Compound  Space group  System  Theory  Remark  Result
amorphous In-Ga oxide (In:Ga = 1:1)  -  O vacancy (charge +1; the missing O was bonded to 3 In; nearest metals In at 2.0 Å, In at 2.1 Å, In at 2.5 Å, Ga at 3.4 Å and In at 3.4 Å)  LAK on r2SCAN geometries  not checked against measurements; a learned potential made the glass; this form is never the stable one in HSE06  rms EPR linewidth ΔB_rms (whole pattern, In, Ga and H hyperfine structure) 402.1 mT; rms width of the whole ESR spectrum from In, Ga and H hyperfine coupling with the dominant nucleus omitted 46.3 mT; spin PR (fraction of the ~180-atom supercell) 0.037
gas-phase dissociative electron attachment e⁻ + InMe2(OH) → InMe(OH)⁻ + CH3  -  -  ωB97M-V//ωB97X-D3(BJ)  not checked against measurements  thermochemical threshold at 0 K 1.02 eV
aluminum nitride  P63mc  slip by 1/3[1-100] on (0001), glide set, free-hole concentration of 10×10²⁰ cm⁻³  r²SCAN  not checked against measurements  γus (normal relaxation only) 2143 mJ/m²; normalised shear displacement at the peak of the γ-line, out-of-plane relaxation only 0.5; peak restoring shear stress from the GSFE curve, normal-only relaxation 37.47 GPa; GSFE at full slip (normal relaxation only) 211 mJ/m²
isolated neutral Y–Au atom pair  -  zero of energy at infinitely separated atoms, lowest electronic state obtained  scalar-relativistic r2SCAN  not checked against measurements  interaction energy at a separation of 1.4 Å 40.21 eV; interaction energy at a separation of 1.5 Å 25.42 eV; interaction energy at a separation of 1.6 Å 15.67 eV; interaction energy at a separation of 1.8 Å 4.973 eV; interaction energy at a separation of 2 Å -0.026 eV; interaction energy at a separation of 2.2 Å -2.271 eV
Re_Ta substitutional defect in amorphous Ru50Ta50  -  mean across local environments, one per site  RPBE on r2SCAN geometries  the same calculation in r2SCAN missed its lab check; a learned potential made the glass; only 1 site gave a value; sites were chosen for an easy hop of the host's atom  vacancy-mechanism activation energy referenced to Ta self-diffusion, ΔEm − Eb with Eb positive for attraction 0.17 eV
ZnO (P63mc) with Y on 6.25% of the Zn sites (2.6×10²¹ cm⁻³)  -  periodic array of neutral dopants, at the undoped r2SCAN lattice, no spin-orbit coupling  TASK on r2SCAN geometries  not checked against measurements  Fermi energy above the conduction band edge for jellium doping of the pure host to the same electron density 1.741 eV
a-HfO2 with OH coverage of 6.7 nm⁻²  -  intact adsorbed MoO2Cl2, surface concentration Γ = 0.84 nm⁻²  r2SCAN on r2SCAN+rVV10 geometries  one small patch, and a learned potential made the glass  change in the vacuum energy level from the adsorbate-free to the adsorbate-covered surface 0.82 eV
single Rh atom adsorbed on graphene  -  -  rev-vdW-DF2  the same calculation in r2SCAN+rVV10 missed its lab check on metal adatoms  atomic adsorption energy with respect to the isolated atom (negative means binding) -1.892 eV
Σ13 (320) twin boundary in B20 CoSi  -  -  r²SCAN  not checked against measurements; r2SCAN probably overstates its magnetism  EGB 1.446 J/m²; excess volume per unit area 0.26 angstrom
Ni vacancy on the Si-terminated (101) surface of MnP-type NiSi  -  most stable rearrangement of the surface atoms found with 1×1 periodicity  r2SCAN + transition-state theory with r2SCAN vibrations  this method missed its lab check on pure metals' adatoms; a lower path may exist; may depend on the cell's size; this form of the face wouldn't be stable in equilibrium  log10 of the defect diffusion coefficient in cm²/s at 300 °C perpendicular to [010] -21.1
tetragonal HfO2:Ti (P42/nmc, Ti at 18.8% of cations)  -  stress-free, Hf26Ti6O64 SQS supercell, one configuration  PBEsol  not checked against measurements; the tetragonal cell is distorted, and is tetragonal only on average  shortest pseudocubic lattice parameter 5.016 angstrom; intermediate edge length of the pseudocubic cell 5.017 angstrom; longest cell edge in the pseudocubic setting 5.214 angstrom
isolated neutral Fe–Br atom pair  -  lowest unrestricted SCF solution located  scalar-relativistic Hartree-Fock  unlike r2SCAN's  2M_S at R = 1.6 Å 5; 2M_S at R = 1.8 Å 5; 2M_S at R = 2 Å 5
Ni2Si  Pnma  Al on Si's site  r²SCAN  -  relaxation volume V_rel calculated with a supercell of 192 lattice sites 1.6 Å3; shortest defect–Ni distance 2.36 angstrom; Bader charge of the Al defect atom 2.06 e
pyridine adsorbed on bare NiAl(110)  -  molecular adsorbate, areal density 1.08 nm⁻²  vdW-DF2  the same calculation in r2SCAN+rVV10 missed its lab check  energy of adsorption, negative when adsorption is favorable -0.79 eV
isolated neutral Li–Tc atom pair  -  lowest electronic state identified  scalar-relativistic r2SCAN  -  energy spacing of the two most stable electronic configurations identified at an interatomic distance of 0.1 Å 0.17 eV; energy spacing of the two most stable electronic configurations identified at an interatomic distance of 0.125 Å 0.16 eV; energy spacing of the two most stable electronic configurations identified at an interatomic distance of 0.15 Å 0.11 eV; energy spacing of the two most stable electronic configurations identified at an interatomic distance of 0.2 Å 0.47 eV; energy spacing of the two most stable electronic configurations identified at an interatomic distance of 0.25 Å 0.83 eV; energy spacing of the two most stable electronic configurations identified at an interatomic distance of 0.3 Å 0.14 eV
hydroxylated MgO(111) with 13.1 bridging OH/nm², plus 1.1 adsorbed HF/nm²  -  0.92 nm^2 surface supercell  r2SCAN+rVV10  a rebuilt layer, which a real surface needn't reach  vacuum level offset between the modified and unmodified surfaces (modified minus unmodified), referenced to the bulk-like region of the slab 0.46 eV
titanium disilicide  Cmcm  -  r²SCAN  -  bulk density of states at the Fermi energy 0.249 states/(eV atom)
Nb_Hf in the Ti3AlC(001)–m-HfO2(001)–Ti3AlC(001) capacitor stack  -  site 2.2 Å from the electrode's outer plane (interface 1), 6 O neighbours, 7.5×10¹³ /cm²  HSE06  one site in one model; run without spin; only its sign was checked against measurements  shift in electron barrier height (positive if the EWF increases) 0.36 eV
pristine Si(100) in the p(2×2) asymmetric-dimer structure  -  band of the rock of CH3 bonded to C (mixed with the C-C stretch of CH3 bonded to C; N-C stretch of CH3 bonded to N; the 3rd highest in wavenumber of 4 such; 2 modes per cell) at the reacting site after the step Hf(NEtMe)4 → Hf(NEtMe)3* + NEtMe*, supercell cross-section 1.2 nm²  PBEsol  not checked against measurements; the product may have lower forms  IIR per cell (E ⊥ surface) 15 km/mol
gas-phase ion-pair formation e⁻ + SnCl4(PMe3) → SnCl4⁻ + PMe3⁺ + e⁻  -  -  ωB97M-V//ωB97X-D3(BJ)  not checked against measurements  thermochemical threshold at 0 K 6.22 eV
thermal ALD of ruthenium films on a (0001)-oriented Ru substrate by successive exposures to (EtCp)2Ru, HI and H2  -  doses: 10 Pa for 2 s then 100 Pa for 10 s then 100 Pa for 10 s, with 5 s purges  a mean-field microkinetic model on optB88-vdW//rev-vdW-DF2 (worse than guessing on published processes)  this model missed its lab check; the model has no sink for the precursor's carbon, so any that stays limits growth; no growth of Ru, with solid C favoured; that may be false, as this functional puts deposition too far uphill  net Ru growth per cycle at 100 °C 0.00 atoms/nm²; net Ru growth per cycle at 200 °C 0.00 atoms/nm²; net Ru growth per cycle at 300 °C 0.041 atoms/nm²
third transition state in the aqueous cleavage of the Ge-F bond of Ge(OH)3-F by H2O2 (keeping its O-O bond)  -  3 further explicit waters, etchant at 1 mol/L, associative path; at this point: Ge-F breaks and 2 H transfers  B3LYP-D4/C-PCM  -  germanium–fluorine separation along the bond to the leaving group 2.440 angstrom; imaginary frequency magnitude 137 cm⁻¹
substitutional F on the O site in amorphous Ga-Zn-O (Ga:Zn = 1:5)  -  parent site O, CN = 3: Ga 1.81 Å, Zn 1.86 Å, Zn 1.92 Å, Fermi level: CBM, references: ½F2, ½O2  HSE06 (relaxed in HSE06)  a learned potential made the glass; not checked against measurements; one site in one model; the ion has left its site, so it's more like an interstitial near a neutral vacancy  defect formation energy, q = -1 -0.12 eV
gas-phase reaction SiCl3(NHMe) → SiHCl3 + HN=CH2  -  -  PBE0-D3(BJ)  not checked against measurements  reaction enthalpy at 298 K 193.4 kJ/mol; reaction entropy at a temperature of 298 K and a pressure of 1 bar 147 J/(mol K)
amorphous oxide of Ga and Zn in the atomic ratio 5:1  -  O atom (bonded to 2 Ga and 1 Zn; 3.38 Å from the defect) at an O vacancy (charge 0; the missing O was bonded to 3 Ga; nearest metals Ga at 1.5 Å, Ga at 1.9 Å, Ga at 2.5 Å, Ga at 3.1 Å and Ga at 3.5 Å)  LAK on r2SCAN geometries  such values missed their lab check; a learned potential made the glass  C_Q (e²qQ/h) of ¹⁷O 5.09 MHz
titanium monosilicide  Pnma  oxygen at an interstitial site, alternative low-energy configuration, O coordinated to 4 Ti and 2 Si, 1.91 Å from the closest Ti site of the defect-free lattice  r²SCAN  -  net Bader charge of oxygen -1.34 e; Bader atomic volume of oxygen 9.0 Å3
β-Si3N4(0001) with 6.0 OH and 6.0 NH per nm²  -  reaction N-H* + Ru(EtCp)(NC4H4) → N-Ru(EtCp)* + pyrrole (Ru(EtCp)(NC4H4) = (ethylcyclopentadienyl)(pyrrolyl)ruthenium), 1.50 nm² cell, gas at 10 Pa  transition-state theory on ωB97M-V//r2SCAN+rVV10  r2SCAN+rVV10 missed its lab check on sticking probabilities; a higher saddle may lie on the way; other bonds change too; the saddle may be that of another motion; the slab has a lower form; with estimated vibrations  log10 of net reaction events per site per second at 150 °C, disregarding competing reactions -9.3; log10 of net reaction events per site per second at 250 °C, disregarding competing reactions -6.8; log10 of net reaction events per site per second at 350 °C, disregarding competing reactions -5.3; log10 of net reaction events per site per second at 450 °C, disregarding competing reactions -4.4
O vacancy in a sandwich of monoclinic HfO2(010) between W(110) electrodes  -  mixed Hf/W site (1 Hf, 3 W), 1.3 Å from the electrode's outermost plane at interface 2, 9.4×10¹³ cm⁻²  LAK  one site in one model  number of electrons the electrode gains from the defect, from Bader analysis 1.01
gallium  Cmcm  r2SCAN-relaxed structure, a < c < b  PBEsol  the lattice has imaginary phonons at 295 K in one or more functionals  product of bulk resistivity and electron mean free path for current along a, with constant mean free path 7.61 ×10⁻¹⁶ Ω m²; product of bulk resistivity and electron mean free path for current along b, with constant mean free path 7.74 ×10⁻¹⁶ Ω m²; ρ₀λ product along c (constant mean free path approximation) 5.54 ×10⁻¹⁶ Ω m²; ρλ product (constant mean free path, from the direction-averaged conductivity) 6.80 ×10⁻¹⁶ Ω m²
amorphous oxide of In and Ga in the atomic ratio 1:2  -  O atom (bonded to 2 In and 2 Ga; 3.16 Å from the defect) at interstitial H (charge -1; as H on metal; nearest metals In at 1.8 Å, Ga at 2.1 Å, Ga at 3.1 Å, Ga at 3.4 Å and Ga at 3.7 Å)  LAK on r2SCAN geometries  such values missed their lab check; a learned potential made the glass; usually not the lowest form at this charge  C_Q (e²qQ/h) of ¹⁷O 2.54 MHz
gaseous NH2  -  name: amino radical  binary-encounter-Bethe (BEB) theory on Hartree-Fock orbitals with an ωB97M-V threshold  not checked against measurements  σ_ion (total, electron impact, 200 eV) 2.03 Å²; σ_ion (total, electron impact, 500 eV) 1.23 Å²; σ_ion (total, electron impact, 1000 eV) 0.751 Å²
a-Al2O3 with OH coverage of 7.2 nm⁻²  -  surface O atom (bonded to 3 Al; accepting an H bond from O; 2.9 Å below the adsorbate-free surface's top heavy atom) beside intact adsorbed SiCl4, surface concentration Γ = 0.90 nm⁻²  r2SCAN ΔSCF on r2SCAN+rVV10 geometries  its lab check passed, but had no case like this; one small patch, and a learned potential made the glass; the surface is metastable, as it has a lower form; a bond of the surface opens  BE(O 1s) relative to E_vac of the surface prior to adsorption (single-line experimental calibration) 535.93 eV; O 1s relative binding energy (substrate line set to zero) -0.10 eV; O 1s XPS shift due to initial-state effects, measured from the substrate's own peak -0.18 eV; O 1s XPS shift due to final-state effects, measured from the substrate's own peak 0.08 eV